DFT results

An O atom (neighbours Zn at 1.96 Å (which has 4 O), Zn at 2.13 Å (4 O), In at 2.17 Å (5 O), In at 2.30 Å (4 O); 2.91 Å from the defect) at an O vacancy holding one H (charge 0; as H on metal; the missing O was bonded to 2 In and 2 Zn; nearest metals In at 1.8 Å, In at 2.0 Å, In at 2.5 Å, Zn at 2.5 Å and Zn at 2.8 Å) in non-crystalline In–Ga–Zn oxide with [In]:[Ga]:[Zn] = 5:1:6 was studied in LAK on r²SCAN geometries (remark: not checked against measurements; a learned potential made the glass; it may ionize in a larger cell; this form is never the stable one in HSE06), where its oxygen-17 isotropic hyperfine coupling (HFC) equals -61.3 MHz, its principal ¹⁷O hyperfine coupling constant of smallest magnitude equals -51.8 MHz, its ¹⁷O hyperfine tensor eigenvalue of second-largest magnitude equals -52.2 MHz and its ¹⁷O hyperfine coupling Azz (largest-magnitude principal value) equals -79.9 MHz.

Ca on Y's site in cubic Y2O3 [Ia-3] (on the 8a site with 6 O neighbours at a mean 2.28 Å) was studied in HSE (remark: a charge may not be stable; a lower state may be missing; the carriers may be the host's own; the host's gap may be too narrow; not checked against measurements), where its (+/2+) thermodynamic transition level above the valence band edge equals 0.19 eV and its (+/2+) thermodynamic transition level below the conduction band edge equals 5.46 eV.

Cleavage through a sheet of Ga on Al sites in the (10-10) plane of AlN [P63mc] (wurtzite structure, 1.62 Ga per nm² or 1 per 4 primitive cells of the plane, neutral cell, cut between atomic planes 1.79 Å apart, with Al and N outermost on both sides) was studied in PBEsol on rescaled r²SCAN geometries (remark: not checked against measurements; may depend on the slab's thickness), where its change in relaxed work of separation per Ga atom (bulk-to-surface segregation energy, negative if embrittling) equals -0.43 eV, its relative change in relaxed work of separation with respect to the pure crystal equals -2.4 % and its ideal work of separation to form two relaxed surfaces equals 4.58 J/m2.

Within optB88-vdW//rev-vdW-DF2, the reaction W(N(CH3)2)* → W(CH3NCH2)* + H* on Si-terminated tetragonal WSi2(112) (remark: this method puts whole depositions too far uphill) is found to have an energy of reaction with all species adsorbed separately of -0.13 eV.

Within r²SCAN+rVV10//rev-vdW-DF2, the elementary step CH3CCH* → CH2CCH* + H* on the N-terminated (10-11) surface of ε-phase TaN (remark: not checked against measurements) is found to have an energy of reaction with all species adsorbed separately of -0.88 eV.

Within LAK on r²SCAN geometries, an In atom (bonded to 5 O; to 6 O without the defect; 2.42 Å from the defect) at an O vacancy holding one H (charge +1; as H on metal; the missing O was bonded to 1 In and 3 Zn; nearest metals Zn at 2.0 Å, Zn at 2.0 Å, In at 2.4 Å, Zn at 2.4 Å and Zn at 3.2 Å) in a-In-Zn-O (cation ratio In:Zn = 1:3) (remark: such values missed their lab check, which had only other elements; a learned potential made the glass) is found to have a ¹¹⁵In C_Q of 306 MHz.

The initial uptake of (cyclopentadienyl)tris(dimethylamido)hafnium after the inhibitor trimethoxy(propyl)silane (100 Pa; a full layer wherever it stays) on bare Cu(111) versus amorphous HfO2 with 6.7 OH per nm² (precursor at 10 Pa) was studied in transition-state theory on optB88-vdW//r²SCAN+rVV10 (no better than guessing on published processes) (remark: r2SCAN+rVV10 missed its lab check on sticking probabilities; first steps on ideal surfaces, not a film's selectivity; one patch of a glass that a learned potential made; this approach missed its lab check on selectivity), where its log10 of the relative uptake rate on Cu(111) versus HfO2 at 150 °C equals 38.1.

S on Si's site in diamond cubic Si [Fd-3m] (charge +1, 1 unpaired electron, no free-carrier scattering, 1e20 defects/cm³, 300 K, relaxation-time approximation) was studied in PBEsol (partly with r²SCAN force constants) + T-matrix and Boltzmann transport (remark: the same calculation in r2SCAN missed its lab check on dopants that give free carriers; leaves out scattering by the defect's spin or reorientation; from a small supercell, whose images affect the defect strongly), where its vibrational frequency below which modes carry 50% of the phonon heat flux equals 1.5 THz and its phonon mean free path (MFP) at which cumulative κ reaches 50% of the total equals 1300 nm.

monoclinic ZrO2, space group P21/c (epitaxial constraint: polar phase (111), biaxial strain +3%, orientation chosen by lowest energy for this phase) was studied in r²SCAN+rVV10, where its density ρ equals 5.952 g/cm³ and its effective phonon frequency of the polar modes equals 335 cm^-1.

Within PBEsol + Boltzmann transport with a constant mean free path, orthorhombic H2Li2Pt [Immm, orthorhombic] (r2SCAN-optimized geometry with lattice parameters a < b < c) (remark: not checked against measurements) is found to have a transverse orbital magnetoresistance Δρ/ρ at Bλ = 100 T nm (averaged over three axes) of 1.0 %, a transverse orbital magnetoresistance Δρ/ρ at Bλ = 1000 T nm (averaged over three axes) of 29 %, a longitudinal Lorentz-force magnetoresistance Δρ/ρ0 (three-axis mean, B × mean free path = 100 T nm) of 1.0 % and a longitudinal Lorentz-force magnetoresistance Δρ/ρ0 (three-axis mean, B × mean free path = 1000 T nm) of 25 %.

Within LDA, wurtzite GaN doped with 25% Yb on the cation sites (fully relaxed, single Ga36Yb12N48 SQS, single domain) (remark: the same calculation in r2SCAN+rVV10 missed its lab check) is found to have a piezoelectric charge coefficient (d33) of 11.0 pm/V, a piezoelectric charge coefficient (d31) of -4.7 pm/V, a piezoelectric charge coefficient (d15) of -4.3 pm/V and an effective piezoelectric coefficient d33,f of a clamped film along c of 6.44 pm/V.

Sb-substituted Cu(111) with 25% Sb in the first atomic layer was studied in r²SCAN+rVV10 (remark: the added element's arrangement is assumed), where its E_vac − EF equals 4.5 eV.

Within harmonic transition-state theory on r²SCAN+rVV10//rev-vdW-DF2, the reaction AlH2(acac)* → AlH(acac)* + H* on Ir(111) (acac: acetylacetonate) (remark: the same calculation in rev-vdW-DF2 missed its lab check on barriers) is found to have a log10 kb (s⁻¹ per site, unit coverages) at 300 °C of 12.3 and a log10 of the probability of reaction per surface impingement from the gas at 300 °C of 0.0.

Within RPBE//rev-vdW-DF2, the reaction Mo(Cp)* → Mo(cyclo[CCHCHCHCH])* + H* on Mo(111) is found to have a reaction barrier measured from the adsorbed reactant of 1.32 eV.

Within HISS, fluorine substituting for oxygen in amorphous InGaZnO4 generated with a cooling rate of 3 K/ps (parent site O, CN = 3: Ga (1.84 Å), In (2.06 Å), In (2.12 Å)) (remark: a learned potential made the glass; not checked against measurements; one site in one model) is found to have a (−/+) thermodynamic transition level below the conduction band edge of -0.46 eV.

The ligand transfer F* + SiCl(CH3)3 → Cl* + SiF(CH3)3, which hands Cl to a top La atom (originally bonded to 9 F) on (0001) LaF3 (in-plane supercell area: 1.33 nm2) was studied in transition-state theory on RPBE//r²SCAN+rVV10 (remark: r2SCAN+rVV10 missed its lab check on barriers), where its lg(r/s⁻¹) per free surface site at 150 °C, starting from the gas at a pressure of 1 Torr equals -19.6, its lg(r/s⁻¹) per free surface site at 250 °C, starting from the gas at a pressure of 1 Torr equals -15.9 and its lg(r/s⁻¹) per free surface site at 350 °C, starting from the gas at a pressure of 1 Torr equals -13.5.

Within HSE, a Ga vacancy defect paired with a P vacancy defect in 3C-gallium phosphide (charge -1, spin 1/2, about Cs symmetry, nucleus: Ga with 3 P at 2.31 to 2.32 Å, 4.21 Å from the atom with the most spin) (remark: this charge is never the stable one) is found to have a Voronoi atomic spin population ρ of 0.153 electrons, a local s-channel spin population (PAW-sphere projection) of 0.005 electrons, a Np↑ − Np↓ in the atom's PAW sphere of 0.062 electrons and an integrated d spin density inside the atomic PAW sphere of 0.002 electrons.

CH2NH surface species on an Al3Ti(110) slab with aluminum termination was studied in rev-vdW-DF2 (remark: this method missed its lab check), where its adsorption energy (negative values indicate binding) equals -1.59 eV and its formation energy relative to CH4(g), NH3(g) and H2(g) equals 0.82 eV.

Within HSE06 on r²SCAN geometries, an O atom (bonded to 1 Ga and 3 Zn; 2.78 Å from the defect) at interstitial H (charge -1; as a hydroxyl; nearest metals Zn at 2.5 Å, Zn at 2.5 Å, Zn at 2.6 Å, Zn at 2.8 Å and Zn at 3.0 Å) in non-crystalline In–Ga–Zn oxide with [In]:[Ga]:[Zn] = 1:3:6 (remark: such values missed their lab check; a learned potential made the glass; it may ionize in a larger cell; metals trap two of the electrons, and in HSE06 such forms are almost never as stable as charge +1; the sign means little, as η is near 1) is found to have a ¹⁷O quadrupolar coupling constant C_Q of 2.82 MHz.

As_i migration in wurtzite beryllium oxide (path: the lowest for long-range travel, charge -1) was studied in GGA-PBEsol (remark: a rival form or path lies close; not checked against measurements), where its lowest eigenvalue of the saddle-point elastic dipole tensor relative to the orientation-averaged ground state (positive for lattice expansion) equals -11.7 eV, its middle eigenvalue of ΔP = P_saddle − ⟨P_ground state⟩, with ⟨ ⟩ the average over orientations (positive for lattice expansion) equals 0.7 eV and its max. principal value of the migration dipole tensor, transition state minus orientational average of the ground state (> 0 for expansion) equals 14.6 eV.

Within harmonic transition-state theory on rev-vdW-DF2, scission of surface-bound Zn(C2H5)2Cl into surface-bound Zn(C2H5)Cl and C2H5 on Ru(0001) (remark: this method missed its lab check on barriers; a reactant or product has no intact minimum; further bonds break past the saddle) is found to have a log10(k1/s⁻¹), forward step, T = 200 °C of 12.2, a log10(k1/s⁻¹), forward step, T = 300 °C of 12.4 and a log10(k1/s⁻¹), forward step, T = 400 °C of 12.5.

The intrinsic-type stacking fault on the (111) plane of cubic Al (aluminum) [Fm-3m, cubic] (ε∥ = +2% (biaxial, in-plane, tension positive)) was studied in r²SCAN (remark: rough), where its normal displacement across the fault (positive for expansion) equals 0.05 Å.

Within ωB97M-V/SMD//B3LYP-D4, the third transition state in the aqueous cleavage of the Si-N bond of Si(NHSiH3)2(NH2)-NHSiH3 (a cluster model of silicon nitride) by water (3 further explicit waters, in pure water, associative path; at this point: Si-N breaks) is found to have a WBI of the Si–N bond to the leaving group of 0.21, an IAO partial charge of the central Si of 1.74 e and a net atomic charge of the leaving N from IAO population analysis of -0.96 e.

Within HSE, the O interstitial in cubic boron arsenide (charge-neutral) (remark: from a small supercell, whose images affect the defect strongly) is found to have a dNN(O–B) of 1.38 Å, a dNN(O–As) of 1.71 Å, a separation of oxygen from its 2nd nearest neighbouring arsenic atom of 2.36 Å and a d(O–B) for the 2nd–3rd nearest B atoms of 2.65 Å.